[HSE06 hybrid DFT] Rb2MgCrF6 (P4/mmm): redshift of the HSE06 gap E_g upon FM alignment of the moments = 0.94 eV, HSE06 band gap in the ferromagnetic state = 2.95 eV
[HSE06 hybrid DFT] Cr(SO₄)F (C2/c): redshift of the HSE06 gap E_g upon FM alignment of the moments = 0.66 eV, HSE06 band gap in the ferromagnetic state = 4.05 eV